PBEsol run on Sb2InSn (space group Cmmm) finished: density = 7.117 g/cm3, mean NN distance = 3.015 angstrom, a-axis lattice constant = 6.030 angstrom, b lattice parameter = 6.095 angstrom, c-axis length = 6.058 angstrom, average Sb-site bond length (11 nearest neighbors) = 3.597 angstrom
r2SCAN+rVV10 run on monoclinic Cl2 Mg1 S1 Sr1 (space group P2/m) finished: density = 2.918 g/cm3, mean NN distance = 2.640 angstrom, a-axis lattice constant = 7.034 angstrom, b lattice parameter = 3.938 angstrom, c-axis length = 9.317 angstrom, β angle of the conventional unit cell = 108.6 °
PBEsol run on L12 Cu3Al finished: density = 7.516 g/cm3, mean NN distance = 2.571 angstrom, a-axis lattice constant = 3.636 angstrom, average Cu-site bond length (12 nearest neighbors) = 2.571 angstrom
r2SCAN run on Ga2Al4As3Sb3 (space group P3m1) finished: density = 4.436 g/cm3, mean NN distance = 2.531 angstrom, a-axis lattice constant = 4.196 angstrom, c-axis length = 20.56 angstrom, average Al-site bond length (4 nearest neighbors) = 2.586 angstrom